Calculated properties

silicon (100) surface in the 2×1 reconstruction with one hydrogen atom at each end of every dimer, etch step H2O2(g) → OH (on the site's neighbour Si) + OH (on the site's own Si), with the surface's Si-Si parted (the first reaction of H2O2 near the Si-O back bond of (*O)2(*SiH)SiH; O inserted in two of its back bonds), computational cell spanning 1.18 nm² in the surface plane by r2SCAN+rVV10 -> zero-point correction to the activation barrier (from the adsorbed state) -0.05 eV, zero-point correction to the transition-state energy (relative to the separated reactants) 0.00 eV, zero-point correction to the adsorption energy before reaction 0.05 eV, zero-point correction to the reaction energy (from the separated reactants to the product) 0.07 eV